DFT results

MS-PBEl run on CsTaH6 (R-3) finished: formation energy = 0.45 eV per atom
PET-MAD-S 1.6 (machine-learned potential) run on copper gallium telluride CuGaTe₂ (I4/mcm) finished: formation energy = 0.10 eV per atom; vs observed: CuGaTe2 (I-42d): formation enthalpy -168.2 kJ/mol
AM05 run on AgNi₈CuSn₂ intermetallic (P3m1) (remark: doubtful: it includes the strain energy of another functional's geometry) finished: formation energy = -0.01 eV per atom
WC run on Ga2NP (Pmn21) finished: formation energy = -0.24 eV per atom
WC run on MgPb₄S₄Se (R3m) (remark: doubtful: it includes the strain energy of another functional's geometry) finished: formation energy = -0.76 eV per atom
PBEsol run on NiCoSn8 (C222) finished: formation energy = -0.14 eV per atom
PBEsol run on LiLa₂AuO₂S₂ (P-4m2) finished: formation energy = -2.27 eV per atom
PBEsol run on Pd2AgCu2In (P-6m2) finished: formation energy = -0.13 eV per atom
rVV10 run on TiSnS₂Se₂ (Cm) finished: formation energy = -0.77 eV per atom
PBEsol run on zinc manganese titanium oxide ZnMn₂TiO₆ (R3) finished: formation energy = -2.06 eV per atom
BEEF-vdW run on Co₄AuSn₅ intermetallic (P4/mmm) (remark: doubtful: it includes the strain energy of another functional's geometry) finished: formation energy = 0.19 eV per atom
HSE06 run on Ag₂In₃Bi intermetallic (Fmm2) finished: formation energy = -0.02 eV per atom
optB88-vdW run on molybdenum rhenium tin sulfide Mo₂ReSnS₈ (Amm2) (remark: doubtful: it includes the strain energy of another functional's geometry) finished: formation energy = -0.58 eV per atom
HSE06 run on FeBi2PbO6 (R3) (remark: doubtful: it includes the strain energy of another functional's geometry) finished: formation energy = -0.97 eV per atom
PBEsol run on Zr₅Co₂SiGe₃ (P3m1) finished: formation energy = -0.27 eV per atom
MACE-MPA-0 (machine-learned potential) run on Ti3VC4 (Cmmm) finished: formation energy = -0.80 eV per atom
r²SCAN+rVV10 run on molybdenum osmium telluride Mo₂OsTe₄ (P-1) (remark: doubtful: it includes the strain energy of another functional's geometry) finished: formation energy = -0.28 eV per atom
PET-OMat-S (machine-learned potential) run on Fe₃Ni intermetallic (P2/m) finished: formation energy = 0.01 eV per atom
r2SCAN run on Mg₄La₄BiAs₃O₂ (Amm2) finished: formation energy = -1.61 eV per atom
rev-vdW-DF2 run on SnSSe (P2) (remark: doubtful: it relaxed to a cell whose proportions differ from the given one's by over 8%) finished: formation energy = -0.32 eV per atom
PBEsol run on PdAu₂ intermetallic (Cmmm) finished: formation energy = -0.09 eV per atom
r2SCAN run on Mg₄CoPd₂Ag intermetallic (R-3m) (remark: not the ground state) finished: formation energy = -0.37 eV per atom
PBEsol run on Pt2Te (P63/mmc) finished: formation energy = -0.16 eV per atom
PBEsol run on TiSi2 (Cmmm) finished: formation energy = -0.53 eV per atom; vs observed: TiSi2 (Fddd): formation enthalpy -42.9 kcal/mol, or -0.62 eV/atom (298 K)